crystal, symmetry, case, theory, work function [eV]
hexagonal SrAl2, "P6/mmm, No. 191", "(11-20)-oriented surface, 9.3-Å-thick slab", GGA-PBEsol, 3.70